α-AlF3(01-12) plus one AlF3 unit, reaction Al(NH2)* + 2 F* → AlF2(NH2)(g) at the added Al atom (originally bonded to 5 F), surface area of 1.92 nm² per cell
functional: rev-vdW-DF2//r2SCAN+rVV10
remark: not checked against measurements
energy cost of releasing the etch product from the surface into the gas phase: 3.39 eV

MgF2(110) facet, reaction Mg(OCH3)2* → Mg vacancy + Mg(OCH3)2(g) at a top Mg atom (originally bonded to 5 F), surface area of 1.58 nm² per cell
functional: r2SCAN+rVV10
remark: not checked against measurements; a state may be metastable
energy cost of releasing the etch product from the surface into the gas phase: 6.20 eV

SnF4(001) facet, reaction Sn(CF3COO)3* + F* → Sn vacancy + SnF(CF3COO)3(g) at a top Sn atom (originally bonded to 6 F), surface area of 1.65 nm² per cell
functional: rev-vdW-DF2//r2SCAN+rVV10
remark: not checked against measurements; a state may be metastable
energy cost of releasing the etch product from the surface into the gas phase: 2.64 eV

HfF4(100) facet, reaction Hf(NH2)* + 3 F* → Hf vacancy + HfF3(NH2)(g) at a top Hf atom (originally bonded to 6 F), surface area of 1.52 nm² per cell
functional: r2SCAN+rVV10
remark: not checked against measurements
energy cost of releasing the etch product from the surface into the gas phase: 4.07 eV

(111) surface of rhodium with one adatom, reaction Rh(acac)3* → Rh(acac)3(g) at the added Rh atom (originally bonded to 3 Rh), surface area of 1.55 nm² per cell
functional: r2SCAN+rVV10
remark: not checked against measurements; a state may be metastable; crowded by its periodic images; its electronic state is in doubt; r2SCAN+rVV10's magnetism here may be an artefact
energy cost of releasing the etch product from the surface into the gas phase: 4.07 eV

InF3(01-12) facet, reaction In(OiPr)3* → In vacancy + In(OiPr)3(g) at a top In atom (originally bonded to 6 F), surface area of 1.17 nm² per cell
functional: r2SCAN+rVV10
remark: not checked against measurements; a state may be metastable
energy cost of releasing the etch product from the surface into the gas phase: 5.09 eV

GaF3(01-12) with one added GaF3 unit, reaction Ga(C2H5)* + 2 F* → GaF2(C2H5)(g) at the added Ga atom (originally bonded to 6 F), 2.01 nm² cell
functional: r2SCAN+rVV10
remark: not checked against measurements
energy cost of releasing the etch product from the surface into the gas phase: 3.05 eV

CuCl(110) facet, reaction Cu(NMe2)* → Cu vacancy + Cu(NMe2)(g) at a top Cu atom (originally bonded to 3 Cl), surface area of 1.60 nm² per cell
functional: r2SCAN+rVV10
remark: not checked against measurements; the whole slab distorted, so it may not be the real surface
energy cost of releasing the etch product from the surface into the gas phase: 3.56 eV